compound, symmetry, system, theory, remark, isotropic ¹⁷O hyperfine coupling a [MHz], axial ¹⁷O hyperfine coupling b (A∥ = a + 2b) [MHz], quadrupole coupling eQVzz/h of ¹⁷O [MHz], field-gradient asymmetry η, net spin on the atom (in its Voronoi cell) [electrons], net s spin on the atom (in its PAW sphere) [electrons]
HfO2, Pca21, "interstitial O next to interstitial O, charge -1, spin 1/2, about C1 symmetry, nucleus: O with 1 O at 2.01 Å and 3 Hf at 2.05 to 2.29 Å, part of the defect, 2.01 Å from the atom with the most spin", DFT-HSE06, this charge is never the stable one; the electron may be partly the host's own, -87.4, -61.3, -6.05, 0.43, 0.368, 0.013